DFT results

| Compound | Symmetry | System | Theory | Remark | Shortest distance from Ba to its first shell of neighbours [Å] |
|---|---|---|---|---|---|
| tetragonal barium peroxide | I4/mmm | +2.4% (001) biaxial strain, out-of-plane dimension fixed | DFT (PBEsol) | doubtful | 2.636 |